{"compound": "β-Si3N4(0001) terminated with 6.0 NH2 and 6.0 NH groups per nm²", "system": "reaction Al-N-H* + AlMe3 → Al-N-AlMe2* + CH4 (next cycle's ligand exchange; following N-H* + AlMe3 → N-AlMe2* + CH4 and then N-AlMe2* + NH3 → N-AlMe(NH2)* + CH4 and then N-AlMe(NH2)* + NH3 → N-Al(NH2)2* + CH4; the grafted Al is bonded to one N and two NH2 of the surface), lateral cell size 1.50 nm²", "method": "r2SCAN+rVV10", "remark": "other bonds change too", "ZPE correction to the activation energy relative to the adsorbed state [eV]": -0.04, "ZPE correction to the TS energy (relative to separated reactants) [eV]": 0.02, "ΔE_ZPE of reaction, separated products minus separated reactants [eV]": 0.10}
{"compound": "OH-terminated α-cristobalite SiO2(101), 4.9 single SiOH/nm²", "system": "reaction O-Hf(C5H5)(NMe2)2* + N2H4 → O-Hf(C5H5)(NMe2)(NHNH2)* + HNMe2 (co-reactant's ligand exchange; following O-H* + HfCp(NMe2)3 → O-Hf(C5H5)(NMe2)2* + HNMe2; the grafted Hf is bonded to one O of the surface), lateral cell area of 1.63 nm²", "method": "r2SCAN+rVV10", "ZPE correction to the activation barrier, relative to the adsorbed state [eV]": -0.04, "ZPE correction to the transition state energy, referenced to the separated reactants [eV]": 0.06, "ZPE shift of the initial-state adsorption energy (before reaction) [eV]": 0.10, "ZPE contribution to the overall reaction energy, with reactants and products both at infinite separation [eV]": 0.03}